{"formula": "a-InGaZnO4 (cooling rate 270 K/ps)", "case": "Zn atom (neighbours O at 1.95, 2.04 and 2.05 Å; H at 1.61 Å; nearest metal Zn at 2.75 Å; 1.61 Å from the defect) at an O vacancy holding two H (charge 0; as two H on metals; the missing O was bonded to 3 Zn; nearest metals Zn at 1.6 Å, Zn at 2.1 Å, Zn at 2.3 Å, Zn at 3.1 Å and In at 3.7 Å)", "xc": "r2SCAN meta-GGA", "remark": "not checked against measurements; a learned potential made the glass; with the core hole its sign may differ", "initial-state Zn 1s core-level binding energy shift relative to the Zn average in the defect-free film [eV]": 0.29, "defect-induced initial-state shift in the Zn 1s binding energy of the same atom [eV]": 0.35}
{"formula": "non-crystalline In–Ga–Zn oxide with [In]:[Ga]:[Zn] = 1:3:6", "case": "Zn atom (with a share of the trapped electrons; neighbours O at 1.97, 2.04 and 2.07 Å; nearest metal Zn at 2.50 Å; 3.55 Å from the defect) at interstitial H (charge -1; as a hydroxyl; nearest metals Ga at 2.3 Å, Zn at 2.4 Å, Zn at 2.5 Å, Zn at 2.6 Å and Zn at 2.6 Å)", "xc": "r2SCAN meta-GGA", "remark": "not checked against measurements; a learned potential made the glass; metals trap two of the electrons, and in HSE06 such forms are almost never as stable as charge +1; includes a lasting rearrangement of the glass; without the cell's charged background, about 0.2 eV higher per unit of positive charge; with the core hole its sign may differ", "initial-state Zn 1s core-level binding energy shift relative to the Zn average in the defect-free film [eV]": 0.70, "defect-induced initial-state shift in the Zn 1s binding energy of the same atom [eV]": 0.57}
{"formula": "amorphous indium-zinc oxide (1:3 In:Zn)", "case": "Zn atom (bonded to 5 O; 3.12 Å from the defect) at an O vacancy holding two H (charge 0; as two H on metals; the missing O was bonded to 1 In and 3 Zn; nearest metals Zn at 1.9 Å, Zn at 2.1 Å, Zn at 2.2 Å, In at 2.3 Å and Zn at 3.0 Å)", "xc": "r2SCAN meta-GGA", "remark": "not checked against measurements; a learned potential made the glass; with the core hole its sign may differ", "initial-state Zn 1s core-level binding energy shift relative to the Zn average in the defect-free film [eV]": 0.26, "defect-induced initial-state shift in the Zn 1s binding energy of the same atom [eV]": -0.01}